DFT results

[r2SCAN+rVV10] In3Se4 (space group R-3m): L* (CIELAB colour) = 60, CIE a* = -3, CIE 1976 b* coordinate = -8, CIELAB chroma C* = 8
[r²SCAN] Ba3PdPt (space group C2/m, no. 12): Drude plasma frequency = 1.91 eV, RMS Fermi velocity = 3.34 ×10⁵ m/s, ρλ = 48.7 ×10⁻¹⁶ Ω m², minimum plasma frequency = 1.59 eV, maximum Drude plasma frequency = 2.07 eV, best-axis ρλ = 40.8 ×10⁻¹⁶ Ω m²